Simulation summary

r2SCAN on r2SCAN+rVV10 geometries gives a surface O atom (bonded to 2 Si; 1.9 Å below the surface's top heavy atom; one of 20 alike) of NH₂-functionalized α-cristobalite SiO₂(101) (4.9 groups/nm²) (remark: one of several forms of this termination; the surface is metastable, as it has a lower form) a Bader effective charge of oxygen in the ground state of -1.63 e, a final-state Bader charge of O, including the core-hole charge of -0.91 e and a range (max − min) of O 1s shifts over like atoms in the initial-state approximation of 0.10 eV.
r2SCAN on r2SCAN+rVV10 geometries gives a surface O atom (bonded to 3 Hf, and to Ru of the adsorbate; 1.4 Å below the adsorbate-free surface's top heavy atom; one of 2 alike) beside the adsorbed product of the step O-H* + RuCp2 → O-Ru(C5H5)* + CpH on hydroxyl-covered monoclinic HfO₂(1̄11) with OH densities of 2.3 nm⁻² (terminal) and 2.3 nm⁻² (bridging) (adsorbed at a surface density of 0.76 × 10¹⁴ per cm²) (remark: the product may have lower forms) a Bader effective charge of oxygen in the ground state of -1.31 e, a final-state Bader charge of O, including the core-hole charge of -0.82 e and a range (max − min) of O 1s shifts over like atoms in the initial-state approximation of 0.20 eV.